Calculated properties

Q: What does PET-OMat-S (machine-learned potential) give for cubic perovskite calcium metastannate (Pm-3m)?
A: The lowest optical phonon at the zone centre (negative if imaginary) is -137.5 cm⁻¹.

Task: estimate the GGA-PBEsol result for AgAu3Sn4 (Pmma).
Answer: density 10.82 g/cm³, mean distance to the nearest neighbour 2.812 Å, lattice constant a 5.531 Å, lattice constant b 4.290 Å, lattice constant c 15.18 Å and mean distance from the Ag site to its 8 nearest neighbours 2.840 Å

Q: What does r²SCAN give for sodium trifluorozincate (NaZnF3) (Pnma) (-3% equibiaxial strain in (001))?
A: The computed smallest direct gap is 4.674 eV.

Task: estimate the GGA-PBEsol result for InGa2P2As (Imm2).
Answer: mean electron effective mass 0.05 electron masses